With PET-OMat-S+D3(BJ) (machine-learned potential), we obtain for BiI3 (No. 147) a formation energy of -0.77 eV/atom. Measurements on BiI3 (R-3) find a formation enthalpy of -150.6 kJ/mol (298 K).

Calculations on perovskite-type YRh3B (Pm-3m) with LDA yield a formation energy of -0.79 eV/atom.

With r²SCAN, we obtain for IrCuAl6 (No. 187) a formation energy of -0.34 eV/atom.

With GGA-PBEsol, we obtain for Hf5Nb3C8 (No. 123) (P4/mmm-ordered, unlike-pair fraction 17%) a formation energy of -0.86 eV/atom.

Calculations on W3MoO12 (P4) with GGA-PBE yield a formation energy of -2.11 eV/atom.

Calculations on InGaAl2O6 (R3) with MACE-MPA-0 (machine-learned potential) yield a formation energy of -2.48 eV/atom.

With GGA-PBE, we obtain for TbIrCoSi2 (No. 129) a formation energy of -0.87 eV/atom.

Calculations on Na2SrCdSb2 (No. 26) with PET-MAD-S 1.6 (machine-learned potential) yield a formation energy of -0.78 eV/atom.